First-principles data

Q: What does DFT (r2SCAN) give for Au3 Zr5 [P4/mmm, No. 123]?
A: The shear modulus is 39 GPa and the modulus of elasticity in tension is 106 GPa.

Q: What does r²SCAN0 give for chalcopyrite magnesium silicon arsenide?
A: The E_f is -0.5 eV atom⁻¹.

Task: estimate the DFT (r2SCAN) result for RuIrO4 [Cmmm].
Answer: shear modulus 107.7 GPa and modulus of elasticity in tension 287 GPa

Q: What does PBEsol+DMFT at 600 K with a fixed double counting give for Mn1 Sb1 Zn1 [P2₁/m, No. 11]?
A: The minimum of the magnetic-ion character at the VBM and at the CBM (DMFT, 0 if gapless or if the gap is set by a wide band) is 0.00 % and the average long-lived magnetic moment of the Mn atoms from DMFT is 3.18 μ_B.

Task: estimate the the RPA on formation and cohesion (on r²SCAN's orbitals) result for LiHf2H6 [I4/mmm].
Answer: formation energy E_f at the RPA level -0.42 eV atom⁻¹ and E_coh (RPA) 3.54 eV atom⁻¹

Q: What does DFT (r2SCAN) give for ZrGeO₄ (zirconium germanate) [I4₁/a, No. 88]?
A: The shear modulus is 98 GPa and the modulus of elasticity in tension is 256 GPa.

Task: estimate the r²SCAN+rVV10 result for Ba1 Cl6 Sn2 [C2/m, No. 12].
Answer: ρ 3.63 g/cm3, energy above the lowest-energy combination of other phases 49 meV atom⁻¹ and cohesion energy 3.67 eV atom⁻¹

Q: What does r²SCAN+rVV10 give for TeF₆ (tellurium hexafluoride) [R-3, No. 148]?
A: The E_f is -2.2 eV atom⁻¹.